{"compound": "a shorted capacitor of polar (Pca21) Hf0.5Zr0.5O2 (001) between W(110) electrodes", "system": "8 cation planes thick, ordered alloy, bcc W strained to fit the film, abrupt single-domain model, polarization counted from cubic fluorite, with Mo in place of all the outermost cations and 1 O added for each outermost cation at its top interface, at the top electrode", "method": "LDA on r2SCAN+rVV10 geometries", "remark": "the same calculation in r2SCAN+rVV10 missed its lab check; sensitive to spin; includes any change in the interface's bonding", "change in the electron barrier on polarization switching (pointing away from the electrode minus toward it) [eV]": 0.02}